Simulation summary

Mg3MoO6 in C2/m, No. 12
functional: GGA-PBEsol
volume: 10.5 A^3/atom

ZnCu3S4 in P-43m, No. 215
functional: vdW-DF3-opt1
volume: 17.5 A^3/atom